DFT results

| compound | symmetry | method | absorption cross section per unit volume of a small sphere in water from 400 to 700 nm [μm²/μm³] | absorption cross section per unit volume of a small sphere in water from 700 to 1350 nm [μm²/μm³] |
|---|---|---|---|---|
| Zr6RhIn2 | P-62m | DFT-r2SCAN | 15 | 5.6 |
| Ba2Au6GaGe | Immm | DFT-r2SCAN | 25 | 7.4 |
| La2Pd9Ag | P4/mmm | DFT-r2SCAN | 13 | 6.1 |
| Sr3Ir2Ge3 | Cmcm | DFT-r2SCAN | 23 | 8.7 |